Relaxed structures from a DFT study of Si3H8 adsorbed on Co/Si-terminated CoSi(100) precovered with 4.3 PF3 per nm²

They can include metastable forms and reference structures, such as a clean host or a free molecule. Learned potentials proposed many of the starting structures, and made any amorphous part.

A slab (Co48F15H8P5Si51), relaxed in rev-vdW-DF2 with the first 48 atoms held:
127
Lattice="12.4992 0 0 -3.1248 9.3744 0 0 0 30" pbc="T T F"
Co 0 2.219 6
Co 6.25 2.219 6
Co 3.125 5.344 6
Co 9.374 5.344 6
Co 0 8.469 6
Co 6.25 8.469 6
Si 0.983 0 6.055
Si 7.232 0 6.055
Si 4.107 3.125 6.055
Si 10.357 3.125 6.055
Si 0.983 6.25 6.055
Si 7.232 6.25 6.055
Si 4.687 0.58 6.874
Si 10.937 0.58 6.874
Co 2.468 1.562 6.929
Co 8.718 1.562 6.929
Si 1.562 3.704 6.874
Si 7.812 3.704 6.874
Co -0.657 4.687 6.929
Co 5.593 4.687 6.929
Si -1.562 6.829 6.874
Si 4.687 6.829 6.874
Co 2.468 7.812 6.929
Co 8.718 7.812 6.929
Co 4.687 2.468 8.21
Co 10.937 2.468 8.21
Co 1.562 5.593 8.21
Co 7.812 5.593 8.21
Co -1.562 8.718 8.21
Co 4.687 8.718 8.21
Si 0.58 1.562 8.264
Si 6.829 1.562 8.264
Si 3.704 4.687 8.264
Si 9.954 4.687 8.264
Si 0.58 7.812 8.264
Si 6.829 7.812 8.264
Co 5.344 0 9.139
Co 11.594 0 9.139
Si 3.125 0.983 9.084
Si 9.374 0.983 9.084
Co 2.219 3.125 9.139
Co 8.469 3.125 9.139
Si 0 4.107 9.084
Si 6.25 4.107 9.084
Co -0.906 6.25 9.139
Co 5.344 6.25 9.139
Si 3.125 7.232 9.084
Si 9.374 7.232 9.084
Co 0.015 2.221 10.418
Co 6.261 2.209 10.416
Co 3.143 5.349 10.425
Co 9.385 5.35 10.425
Co 0.016 8.474 10.423
Co 6.263 8.469 10.421
Si 0.988 0.011 10.49
Si 7.236 0.001 10.496
Si 4.108 3.127 10.486
Si 10.362 3.13 10.49
Si 7.234 6.25 10.493
Si 0.992 6.258 10.492
Si 4.705 0.57 11.297
Si 10.957 0.564 11.297
Co 2.46 1.567 11.347
Co 8.714 1.57 11.336
Si 1.576 3.689 11.302
Si 7.819 3.694 11.302
Co -0.668 4.693 11.341
Co 5.608 4.652 11.301
Si -1.541 6.823 11.291
Si 4.7 6.806 11.305
Co 8.713 7.812 11.344
Co 2.468 7.814 11.361
Co 10.987 2.436 12.599
Co 4.727 2.456 12.594
Co 1.599 5.562 12.593
Co 7.85 5.576 12.611
Co -1.523 8.699 12.597
Co 4.737 8.711 12.608
Si 0.596 1.489 12.907
Si 6.845 1.522 12.87
Si 3.721 4.633 12.878
Si 9.976 4.621 12.867
Si 0.605 7.749 12.869
Si 6.847 7.752 12.877
Si 3.207 0.888 13.426
Si 9.443 0.898 13.417
Si 0.068 4.02 13.426
Si 6.315 4.042 13.442
Co 5.324 6.166 13.421
Si 9.463 7.123 13.414
Si 3.218 7.143 13.474
Co 2.224 2.996 13.565
Co 8.498 3.009 13.556
Co -0.884 6.141 13.559
Co 8.472 9.226 13.569
Co 2.232 9.279 13.554
P 5.661 0.171 15.586
P 2.317 3.117 15.631
P 8.801 3.271 15.588
P -0.62 6.469 15.584
P 8.423 9.173 15.634
F 5.558 1.648 16.145
F 10.277 3.125 16.137
F -0.894 7.929 16.131
F 8.464 4.681 16.217
F 0.823 6.275 16.2
F 3.942 9.171 16.203
F 3.268 4.183 16.308
F 10.208 0.177 16.392
F 8.682 7.813 16.407
F 0.028 0.709 16.473
F 2.76 1.868 16.493
F 1.006 3.456 16.45
F 8.099 2.39 16.686
F -1.422 5.693 16.694
F 1.644 8.863 16.689
H 2.346 0.217 18.752
H -2.719 8.226 19.258
H 0.291 6.194 19.604
Si -1.474 8.825 19.829
H 2.639 8.842 20.332
Si -0.039 7.18 20.683
H 1.268 0.403 20.915
Si 1.936 8.17 21.467
H -0.717 6.441 21.793
H 2.859 7.163 22.07
H 1.615 9.202 22.498
